DFT results

We ran r2SCAN+rVV10 on near-interface regular Si-Si bond in SiO2 on Si(001) (0.2 Å into the amorphous SiO2 from interface 2, total charge 0, reaction: Si-Si + NH3 → Si-NH2 + H-Si) (remark: one path at one site in one model; the bonds that change differ from those named; not checked against measurements) and found that its forward reaction barrier is 2.91 eV, its activation energy of the reverse reaction is 0.80 eV and its ΔE = E_final − E_initial is 2.11 eV.